We ran SevenNet-0 (machine-learned potential) on TaRu5Si4 in P4/mmm (+1.5% biaxial strain in the (110) plane) and found that its minimum optical phonon frequency ω_min at the Γ point (imaginary modes negative) is 41.48 cm^-1.

We ran PET-OMat-S (machine-learned potential) on HfZr2MoN4 in I4/mmm and found that its minimum optical phonon frequency ω_min at the Γ point (imaginary modes negative) is -145.4 cm^-1.

We ran r²SCAN on Au2AgZn in P4/mmm (at 6 GPa) and found that its minimum optical phonon frequency ω_min at the Γ point (imaginary modes negative) is 69.80 cm^-1.

When CuC2N3 in Cmcm (-1% biaxial strain in the (010) plane) is calculated with HSE06+D3, the minimum optical phonon frequency ω_min at the Γ point (imaginary modes negative) is 19.72 cm^-1.

When Sr2IrO3 in Immm, #71 (in the unit cell of Ba2IrO3) is calculated with HSE, the minimum optical phonon frequency ω_min at the Γ point (imaginary modes negative) is 20.51 cm^-1.

When Mn2C in I4/mcm, #140 (in the unit cell of Mn2B) is calculated with GGA-PBEsol, the minimum optical phonon frequency ω_min at the Γ point (imaginary modes negative) is -279.1 cm^-1.

When BiSb in R3m, #160 is calculated with r²SCAN, the minimum optical phonon frequency ω_min at the Γ point (imaginary modes negative) is 101.6 cm^-1.

We ran PET-OMat-S (machine-learned potential) on LaYRuPd in F-43m and found that its minimum optical phonon frequency ω_min at the Γ point (imaginary modes negative) is 65.35 cm^-1.

We ran r²SCAN on LaZn2P2 in I4/mmm, #139 and found that its minimum optical phonon frequency ω_min at the Γ point (imaginary modes negative) is 81.73 cm^-1, its phonon-induced electrical resistivity parallel to the basal plane at room temperature is 41.16 μΩ·cm, its c-axis resistivity due to electron-phonon scattering at room temperature is 43.12 μΩ·cm, its e-ph coupling constant is 0.349 and its mean free path of electrons at room temperature is 6.162 nm.

When eta-AuSn4 in Ccce (+1.6% uniaxial strain along [100]) is calculated with PET-OMAD-S (machine-learned potential), the minimum optical phonon frequency ω_min at the Γ point (imaginary modes negative) is 32.75 cm^-1.

When KLiPdCl6 in P312 (-1.6% biaxial strain in the (11-20) plane) is calculated with r²SCAN, the minimum optical phonon frequency ω_min at the Γ point (imaginary modes negative) is 44.79 cm^-1, the mean electronic dielectric constant ε_∞ is 3.364 and the static refractive index n(0) averaged over directions is 1.834.

When CsCu3SSe in P3m1, #156 is calculated with GGA-PBEsol, the minimum optical phonon frequency ω_min at the Γ point (imaginary modes negative) is 58.07 cm^-1, the mean electronic dielectric constant ε_∞ is 5.668 and the static refractive index n(0) averaged over directions is 2.381.

We ran GGA-PBEsol on AgBiOTe in P4/nmm, #129 (shear strain of +1.5% between the [001] and [110] directions) and found that its minimum optical phonon frequency ω_min at the Γ point (imaginary modes negative) is 41.38 cm^-1.

When Ag2Te2Se in C2/m (+3.6% shear strain between [100] and [010]) is calculated with optB88-vdW, the minimum optical phonon frequency ω_min at the Γ point (imaginary modes negative) is 44.47 cm^-1.

We ran MACE-MPA-0 (machine-learned potential) on CsRbK2BeAs2 in R3m and found that its minimum optical phonon frequency ω_min at the Γ point (imaginary modes negative) is 27.68 cm^-1.

When TaPd2Al in P4/mmm, #123 is calculated with HISS+SOC, the minimum optical phonon frequency ω_min at the Γ point (imaginary modes negative) is 119.0 cm^-1.